DFT results

the 180° domain wall on (110) in polar orthorhombic (Pca21) Zr0.75Hf0.25O2 (with the tetragonal pattern kept and the polar layers shifted by half a cell, cations ordered with one Hf in each 12-atom cell) was studied in r2SCAN+rVV10, where its mean Zr bond length inside a domain equals 2.160 Å, its mean Hf bond length inside a domain equals 2.144 Å, its mean Zr bond length at the domain wall equals 2.189 Å, its mean Hf bond length at the domain wall equals 2.219 Å, its ⟨d(Zr)⟩, saddle point of wall motion equals 2.178 Å and its ⟨d(Hf)⟩, saddle point of wall motion equals 2.169 Å.
Within r2SCAN, Mn on W's site in WO3 [P21/c] (remark: this charge state isn't settled) is found to have a nearest-neighbour Mn–O distance, charge state +1 of 1.78 Å and a magnitude of the Mn displacement from its lattice site for defect charge +1 of 0.53 Å.
Within ωB97M-V//ωB97X-D3(BJ), the gas-phase oxidative addition CuCp + SiH2Cl2 → Cu(SiH2Cl)CpCl (remark: this method missed its lab check on activation energies) is found to have a ΔH‡(298 K) relative to separated reactants on the singlet surface of -29.2 kJ mol⁻¹.
O interstitial in 4:1:1 (In:Ga:Zn) amorphous In-Ga-Zn oxide (total charge -1, r(O–Zn) = 1.87 Å, r(O–In) = 2.15 Å and 2.19 Å) was studied in r2SCAN (remark: a learned potential made the glass), where its Bader charge on that O atom equals -1.09 e.
Within r2SCAN, oxygen-vacancy–chlorine complex near the interface of an amorphous HfO₂ film on amorphous SiO₂ (5.5 Å into the a-HfO₂ from interface 1) (remark: one site in one model; one charge is only metastable; the glass itself may hold the carrier; the same calculation in HSE06 missed its lab check) is found to have a (+2/+1) charge transition level above the VBM of amorphous HfO₂ of -0.06 eV.
Within RPBE//rev-vdW-DF2, Al(CH₂CHCH₂)Cl₂ adspecies on the Al termination of NiAl(100) (remark: the same calculation in rev-vdW-DF2 missed its lab check) is found to have an adsorption energy ΔE_ads (exothermic negative) of -1.94 eV and a formation energy w.r.t. Al(s) + CH₄(g) + HCl(g) + H₂(g) of -0.29 eV.
An H atom (neighbours In at 1.79 Å (which has 4 O), In at 2.27 Å (6 O); nearest O at 2.51 and 2.53 Å) at interstitial H (charge -1; as H on metal; nearest metals In at 1.8 Å, In at 2.3 Å, Ga at 2.5 Å, In at 3.2 Å and Ga at 3.5 Å) in amorphous In-Ga mixed oxide with a molar In-to-Ga ratio of 2:1 was studied in LAK on r2SCAN geometries (remark: such values missed their lab check, which had only other elements; a learned potential made the glass; usually not the lowest form at this charge), where its ²H quadrupole coupling constant C_Q equals 0.048 MHz and its quadrupolar asymmetry equals 0.33.
Within r2SCAN, Au migration by the vacancy mechanism in NbN [P-6m2] (on N's site, paired with a vacancy of N) (remark: this method missed its lab check) is found to have an activation energy for diffusion with a frozen-in vacancy concentration of 2.71 eV.